Calculated properties

Crystal, Symmetry, Case, Functional, Calculated band gap [eV]
SrNb2O5, "Cmmm, no. 65", -, HSE, 0.00
In7GaSe4S4, "P3m1, no. 156", pressure: 2 GPa, r²SCAN, 0.99